Simulation summary

SiO₂ on Si(001), Si dangling bond (backed by three Si, a centre of the Pb family) near the interface, 0.9 Å into the Si from interface 1, total charge -1, reaction: Si-H + H in a bond of the channel → bare Si + H2
functional: HSE06 + transition-state theory with a kT/h prefactor
remark: one path at one site in one model; the bonds that change differ from those named; this method missed its lab check
log10 of the ZPE-corrected reverse rate constant in s⁻¹ at 125 °C: 6.8
log10 of the ZPE-corrected reverse rate constant in s⁻¹ at 400 °C: 9.5